DFT results

[GGA-PBEsol] MoSi2 [I4/mmm], randomly placed Mo vacancies, 12.2 per 100 lattice sites, or 37% of the Mo sites (remark: many defects may have changed form on relaxing): typical Mo–Mo nearest-neighbor distance = 3.11 angstrom, typical nearest-neighbor distance from Mo to Si = 2.53 angstrom, typical Si–Si nearest-neighbor distance = 2.49 angstrom
[GGA-PBEsol] Al8Mo3 [C2/m], antisite mixing between the sublattices, long-range order parameter 0.01, where 1 is ordered and 0 random (remark: a cell changed shape, which a film might not allow): typical Mo–Mo nearest-neighbor distance = 2.67 angstrom, typical nearest-neighbor distance from Mo to Al = 2.68 angstrom, typical Al–Al nearest-neighbor distance = 2.70 angstrom